non-crystalline InGaZnO4 formed by cooling at 270 kelvin per picosecond, In atom (bonded to 6 O at 2.12 to 2.22 Å), defect-free, quenched sample 6 / r2SCAN with semicore states (remark: such values missed their lab check, which had only other elements; a learned potential made the glass) / ¹¹⁵In quadrupolar coupling constant C_Q: -118 MHz